[LDA] TiO₂ in the rutile structure with Ti partially replaced by In and Sb (1 and 1, respectively, in 8 formula units), lowest-energy arrangement identified, zero stress, space group Cm (No. 8), axes of the ideal rutile cell with a ≤ b (remark: not checked against measurements; undoped rutile TiO2 comes out much too soft; includes local shifts around the defects): average a-axis polar displacement of titanium atoms = 0.032 Å, avg. Ti polar shift ∥ b = 0.032 Å, average polar shift of Ti in the c direction = 0.055 Å